{"compound": "a-HfO2 slab with 6.7 surface OH per nm²", "system": "reaction O-H* + Hf(NMe2)4 → O-Hf(NMe2)3* + HNMe2 (Hf(NMe2)4 = tetrakis(dimethylamido)hafnium) at a full inhibitor layer of HCOOH (bound by HCOOH + OH* → CHO2* + H2O; 6.7 per nm²), less one molecule per cell,, 1.19 nm² cell, gas at 10 Pa", "method": "transition-state theory on optB88-vdW//r2SCAN+rVV10", "remark": "not checked against measurements; a lower path may exist; an unconfirmed saddle; one patch of a glass that a learned potential made; other bonds change too; the inhibitors move aside, over an unknown barrier; with estimated vibrations", "log10 of the net rate per site in s⁻¹, ignoring competing reactions (150 °C)": 4.1, "log10 of the net rate per site in s⁻¹, ignoring competing reactions (250 °C)": 3.1, "log10 of the net rate per site in s⁻¹, ignoring competing reactions (350 °C)": 1.6}
{"compound": "amorphous SiO2 with 4.1 OH per nm²", "system": "reaction O-H* + Ru(EtCp)(NC4H4) → O-Ru(EtCp)* + pyrrole (Ru(EtCp)(NC4H4) = (ethylcyclopentadienyl)(pyrrolyl)ruthenium) at a full inhibitor layer of (dimethylamino)trimethylsilane (bound by SiMe3(NMe2) + H* → SiC3H9* + C2H7N; 2.8 per nm²), 1.45 nm² cell, gas at 10 Pa", "method": "transition-state theory on HSE06-D3(BJ)//r2SCAN+rVV10", "remark": "not checked against measurements; one patch of a glass that a learned potential made; the slab has a lower form; with estimated vibrations", "Arrhenius activation energy of the reaction from the adsorbed state (250 °C) [eV]": 0.82, "log10 of the rate constant of the reaction from the adsorbed state in s⁻¹ (250 °C)": 4.1, "log10 of the reaction probability per collision (250 °C)": -12.1}
{"compound": "bare copper(111)", "system": "reaction [C4H9S]* + TiBr4 → Br* + [C4H9S]TiBr3 at a full inhibitor layer of butanethiol (bound by BuSH → C4H9S* + ½ H2; 6.1 per nm²), less one molecule per cell,, 1.48 nm² cell", "method": "r2SCAN+rVV10", "reacting Ti-S distance at the transition state [Å]": 3.26, "reacting Ti-Br distance at the transition state [Å]": 2.46, "reacting Br-Cu distance at the transition state [Å]": 3.14, "reacting S-Cu distance at the transition state [Å]": 2.36}
{"compound": "bare TiN(100) surface", "system": "bis(ethylcyclopentadienyl)ruthenium adsorbed on a full inhibitor layer of iodoethane (bound by EtI → C2H5* + I*; 1.7 per nm²), less one molecule per cell,, 1.78 nm² cell", "method": "rev-vdW-DF2//r2SCAN+rVV10", "remark": "not checked against measurements", "molecular adsorption energy (negative if bound) [eV]": -1.34}
{"compound": "bare Ru(0001)", "system": "reaction SiC2H5Cl2* → SiCH3Cl* + CH2* + Cl* at a full inhibitor layer of dichlorodimethylsilane (bound by SiMe2Cl2 → SiC2H5Cl2* + ½ H2; 2.5 per nm²), 1.57 nm² cell", "method": "optB88-vdW//r2SCAN+rVV10", "remark": "r2SCAN+rVV10 missed its lab check on layers' densities and losses; other bonds change too; some of the layer's molecules broke further as it was packed; the products may lie far above their lowest places", "reaction energy (to the adsorbed products) [eV]": -1.09}
{"compound": "bare tungsten(110)", "system": "inhibitor layer of (dimethylamino)dimethyl(3,3,3-trifluoropropyl)silane (bound by SiMe2(C2H4CF3)(NMe2) → SiC6H13NF3* + CH3*), 1.48 nm² cell", "method": "rev-vdW-DF2//r2SCAN+rVV10", "remark": "r2SCAN+rVV10 missed its lab check on layers' densities and losses; this form may be reached only by further steps", "reaction energy per added molecule (from 0 to 0.7 per nm²) [eV]": -2.64}